DFT results

| formula | case | method | remark | result |
|---|---|---|---|---|
| surface reaction CCCHCHCC_ads → CCHCHCC_ads + C_ads over Rh(100) | - | RPBE//rev-vdW-DF2 | - | activation barrier from the adsorbed reactant 1.23 eV |
| NbSi2(10-12) surface reaction SiBr2* → SiBr* + Br* (Si-terminated slab, 15.6 at./nm² of preadsorbed Si) | periodic surface cell of 1.53 square nanometres | r2SCAN+rVV10//rev-vdW-DF2 | the same calculation in rev-vdW-DF2 missed its lab check on clean surfaces' barriers; the surface itself rearranges; an adsorbed state may be short-lived; the layer has a lower arrangement that the search missed; the layer is metastable | activation barrier from the adsorbed reactant 0.47 eV |
| reaction Hf(CH3)2Cp2* → Hf(CH2)(CH3)Cp2* + H* on Si-terminated HfSi(210) (axes b < c < a) | - | rev-vdW-DF2 | this method missed its lab check | activation barrier from the adsorbed reactant 0.97 eV; energy of the transition state relative to the gas-phase reactant -0.31 eV |
| the reaction Ru(C6H6)(chd)* → Ru(chd)* + C6H6* on Ru(10-15) precovered with 5.9 O per nm² | 1.69 nm² cell, chd: 1,3-cyclohexadiene | RPBE//rev-vdW-DF2 | the layer rearranges into a higher form than its reference, and a lower one may exist; an adsorbate's ring lies on the surface, and has nearly left its metal; the search may have missed a lower arrangement of the layer | activation barrier from the adsorbed reactant 0.13 eV |